N_O defect in a-In-Ga-Zn-O with a cation ratio of In:Ga:Zn = 2:1:2, in the 0 charge state, where nitrogen bonds to zinc at 1.97 Å and to indium atoms at 2.13 and 2.13 Å by r2SCAN (remark: a learned potential made the glass) → AIM charge q(N) of that atom -1.12 e